Computed values

WBiCsO$_6$ (Pnma) | r²SCAN | volume per atom: 16.5 Å³ per atom
NiBaC$_2$ (I$\bar{4}$m2) | PBEsol | magnetic moment per atom: 0.00 μB per atom